DFT results

compound; space group; functional; hole conductivity effective mass (directional harmonic mean) [m_0]
monoclinic Pb₂ZnO₂Cl₂; C2/m; rev-vdW-DF2; 1.063